Calculated properties

1. amorphous GaZnO_x (Ga/Zn = 1/2), Zn atom (bonded to 4 O; 3.61 Å from the defect) at interstitial H (charge -1; as a hydroxyl; nearest metals Zn at 2.5 Å, Zn at 2.7 Å, Zn at 2.8 Å, Ga at 2.9 Å and Ga at 3.0 Å): DFT-r2SCAN (remark: such values missed their lab check; a learned potential made the glass; it may ionize in a larger cell; metals trap two of the electrons, and in HSE06 such forms are almost never as stable as charge +1) ⁶⁷Zn quadrupolar coupling constant C_Q -17.6 MHz, electric field gradient asymmetry parameter 0.41
2. amorphous InZnO_x (In/Zn = 1/3), Zn atom (bonded to 3 O and 1 H; to 4 O without the defect; 1.73 Å from the defect) at interstitial H (charge -1; as H on metal; nearest metals Zn at 1.6 Å, Zn at 1.7 Å, Zn at 2.6 Å, Zn at 2.6 Å and Zn at 2.8 Å): HSE06 on r2SCAN geometries (remark: such values missed their lab check; a learned potential made the glass; usually not the lowest form at this charge; includes a lasting rearrangement of the glass) ⁶⁷Zn quadrupolar coupling constant C_Q 20.1 MHz
3. amorphous oxide with a metal composition of In:Ga:Zn = 5:1:6, Zn atom (bonded to 4 O at 1.93 to 2.01 Å) (the higher in coupling of 2 such), melt-quench model no. 1, without defects: DFT-r2SCAN (remark: such values missed their lab check; a learned potential made the glass) ⁶⁷Zn quadrupolar coupling constant C_Q 26.9 MHz, electric field gradient asymmetry parameter 0.61
4. InGaZnO$_4$ (amorphous), Zn atom (bonded to 4 O; 3.72 Å from the defect) at an O vacancy holding one H (charge +1; as H on metal; the missing O was bonded to 2 In and 2 Zn; nearest metals In at 2.0 Å, Zn at 2.2 Å, Zn at 2.2 Å, In at 2.6 Å and Zn at 3.2 Å): HSE06 on r2SCAN geometries (remark: such values missed their lab check; a learned potential made the glass; the sign means little, as η is near 1) ⁶⁷Zn quadrupolar coupling constant C_Q 16.1 MHz
5. amorphous In-Ga-Zn oxide (In:Ga:Zn = 4:2:3), Zn atom (bonded to 4 O at 1.93 to 1.99 Å), defect-free, quenched sample 4: LAK on r2SCAN geometries (remark: such values missed their lab check; a learned potential made the glass) ⁶⁷Zn quadrupolar coupling constant C_Q 20.2 MHz
6. amorphous oxide with a metal composition of In:Ga:Zn = 5:1:3, Zn atom (bonded to 3 O and 1 H; to 4 O without the defect; 1.80 Å from the defect) at an O vacancy holding one H (charge +1; as H on metal; the missing O was bonded to 1 Ga and 2 Zn; nearest metals Ga at 1.8 Å, Zn at 2.0 Å, Zn at 2.3 Å, Zn at 2.9 Å and Zn at 3.2 Å): DFT-r2SCAN (remark: such values missed their lab check; a learned potential made the glass) ⁶⁷Zn quadrupolar coupling constant C_Q 21.8 MHz, electric field gradient asymmetry parameter 0.13
7. amorphous In-Ga-Zn oxide (In:Ga:Zn = 1:1:4), Zn atom (bonded to 4 O; 3.42 Å from the defect) at an O vacancy holding one H (charge +1; as H on metal; the missing O was bonded to 1 In, 1 Ga and 2 Zn; nearest metals Ga at 1.9 Å, Zn at 2.0 Å, In at 2.5 Å, Zn at 2.6 Å and Zn at 3.3 Å): HSE06 on r2SCAN geometries (remark: such values missed their lab check; a learned potential made the glass) ⁶⁷Zn quadrupolar coupling constant C_Q -20.8 MHz
8. amorphous InZnO_x (In/Zn = 1/1), Zn atom (bonded to 4 O; 3.11 Å from the defect) at interstitial H (charge -1; as H on metal; nearest metals Zn at 1.7 Å, Zn at 1.8 Å, In at 2.8 Å, Zn at 2.9 Å and Zn at 3.1 Å): HSE06 on r2SCAN geometries (remark: such values missed their lab check; a learned potential made the glass; usually not the lowest form at this charge) ⁶⁷Zn quadrupolar coupling constant C_Q 24.7 MHz
9. amorphous oxide with a metal composition of In:Ga:Zn = 4:1:1, Zn atom (bonded to 4 O at 1.94 to 2.08 Å), melt-quench model no. 3, without defects: LAK on r2SCAN geometries (remark: such values missed their lab check; a learned potential made the glass) ⁶⁷Zn quadrupolar coupling constant C_Q 14.9 MHz
10. amorphous oxide with a metal composition of In:Ga:Zn = 1:4:1, Zn atom (bonded to 4 O at 1.92 to 2.46 Å), melt-quench model no. 1, without defects: r2SCAN with semicore states (remark: such values missed their lab check; a learned potential made the glass; the sign means little, as η is near 1) ⁶⁷Zn quadrupolar coupling constant C_Q 37.3 MHz
11. amorphous oxide with a metal composition of In:Ga:Zn = 1:2:1, Zn atom (bonded to 4 O; 3.62 Å from the defect) at an O vacancy (charge +2; the missing O was bonded to 3 Ga; nearest metals Ga at 2.5 Å, Ga at 2.6 Å, Ga at 2.8 Å, Zn at 3.5 Å and Ga at 3.6 Å): HSE06 on r2SCAN geometries (remark: such values missed their lab check; a learned potential made the glass; includes a lasting rearrangement of the glass) ⁶⁷Zn quadrupolar coupling constant C_Q 11.2 MHz
12. amorphous Ga-Zn oxide (Ga:Zn = 5:1), Zn atom (bonded to 4 O; 3.53 Å from the defect) at an O vacancy holding one H (charge -1; as H on metal; the missing O was bonded to 3 Ga; nearest metals Ga at 1.3 Å, Ga at 2.0 Å, Ga at 2.4 Å, Ga at 3.0 Å and Ga at 3.5 Å): LAK on r2SCAN geometries (remark: such values missed their lab check; a learned potential made the glass; metals trap two of the electrons, and in HSE06 such forms are almost never as stable as charge +1) ⁶⁷Zn quadrupolar coupling constant C_Q 22.1 MHz
13. amorphous In-Zn oxide (In:Zn = 1:5), Zn atom (bonded to 4 O; to 5 O without the defect; 2.06 Å from the defect) at an O vacancy (charge 0; the missing O was bonded to 4 Zn; nearest metals Zn at 1.7 Å, Zn at 1.9 Å, Zn at 2.1 Å, Zn at 2.8 Å and Zn at 2.9 Å): LAK on r2SCAN geometries (remark: such values missed their lab check; a learned potential made the glass; it may ionize in a larger cell) ⁶⁷Zn quadrupolar coupling constant C_Q -12.9 MHz
14. amorphous GaZnO_x (Ga/Zn = 1/1), Zn atom (bonded to 5 O; 3.14 Å from the defect) at an O vacancy (charge 0; the missing O was bonded to 3 Ga; nearest metals Ga at 1.5 Å, Ga at 1.7 Å, Ga at 2.7 Å, Zn at 3.1 Å and Zn at 3.2 Å): HSE06 on r2SCAN geometries (remark: such values missed their lab check; a learned potential made the glass) ⁶⁷Zn quadrupolar coupling constant C_Q 13.1 MHz
15. amorphous GaZnO_x (Ga/Zn = 2/1), Zn atom (bonded to 3 O at 1.86 to 1.98 Å), melt-quench model no. 1, without defects: HSE06 on r2SCAN geometries (remark: such values missed their lab check; a learned potential made the glass) ⁶⁷Zn quadrupolar coupling constant C_Q 46.8 MHz
16. amorphous In-Ga-Zn oxide (In:Ga:Zn = 2:1:2), Zn atom (bonded to 4 O; 3.92 Å from the defect) at an O vacancy holding two H (charge +2; as one H on metal and a hydroxyl; the missing O was bonded to 2 In and 2 Zn; nearest metals In at 2.2 Å, In at 2.6 Å, Zn at 2.7 Å, Zn at 3.0 Å and In at 3.8 Å): HSE06 on r2SCAN geometries (remark: such values missed their lab check; a learned potential made the glass; the structure isn't a minimum in HSE06) ⁶⁷Zn quadrupolar coupling constant C_Q 21.6 MHz